Calculations on the (10-10) surface plane of zirconium tantalum carbide ZrTa$_2$C$_3$ (space group P-3m1, No. 164) (11.0 Å film) with DFT-PBEsol yield a mean NN distance of 2.115 angstrom, a distance between the top and bottom atomic planes of the slab of 9.783 angstrom and a smallest interatomic separation of 1.997 angstrom. Calculations on a Te$_{\mathrm{i}}^{0}$ center in B8 MgTe (48-atom cell, Mg-rich) with MACE-MPA-0 (machine-learned potential) yield a formation energy of 4.00 eV. With DFT-PBE, we obtain for the O$_2$Si(010) surface (space group Pna2$_1$, No. 33) (14.3 Å film) a CBM depth below vacuum of 4.28 eV. As measured, O2Si (amorphous) has an electron affinity of 0.9 eV (300 K, approximate). With DFT-PBE, we obtain for a Sc$_{\mathrm{Zr}}$ center in intermetallic MgZrRuGa (space group F-43m, No. 216) (1 in 8) a density of states N(E) averaged over approximately E$_F$ ± 0.4 eV of 0.585 states/eV per atom. Calculations on Al2NP (space group R-3m) with DFT-PBEsol yield a density of states N(E) averaged over approximately E$_F$ ± 0.2 eV of 0.206 states/eV per atom, an average v$_F$ of 8.206 10⁵ m/s, a Voigt–Reuss–Hill shear modulus of 49.39 GPa, a VRH Young's modulus of 133.6 GPa, an elastic tensor component C$_{11}$ of 189.9 GPa and an elastic tensor component C$_{12}$ of 127.4 GPa. With DFT-r2SCAN, we obtain for a sheet of BN (space group P-6m2, No. 187) (2 layers) (remark: doubtful) an ionization potential (IP) of 6.10 eV. With DFT-PBE, we obtain for PtPdSi2 (space group P21/m) a density of states N(E) averaged over approximately E$_F$ ± 0.4 eV of 0.262 states/eV per atom. Calculations on a Sb$_{\mathrm{Si}}$ center in strontium aluminum silicide SrAlSi (space group P-6m2, No. 187) (1 in 8) with DFT-r2SCAN yield a substitution energy of -0.03 eV. Calculations on an In$_{\mathrm{Zn}}$ center in cubic TeZn (1 in 16) with DFT-PBE yield an a of 6.233 angstrom, a ⟨d⟩ from the doped site to its 4 NNs of 2.940 angstrom and a change in cell volume per atom of 2.599 %. Calculations on the cubic Ag$_2$O(111) surface (space group Pn-3m, No. 224) (8.3 Å film) with DFT-HSE06 yield a calculated band gap E$_g$ of 1.48 eV. In the lab, Ag2O (Pn-3m) shows a band gap of 1.46 eV (p-type). With DFT-PBEsol, we obtain for the CGe$_2$Si(11-20) surface (space group P3m1, No. 156) (7.0 Å film) a surface energy σ of 0.54 J/m². With DFT-PBE, we obtain for MgO$_3$Si (space group R3c, No. 161) (remark: doubtful: it includes the strain energy of another functional's geometry) an E$_{form}$ of -2.53 eV per atom. When MgO3Si (enstatite (α1), Pbca) is measured, the formation enthalpy is -1550 kJ/mol (298 K).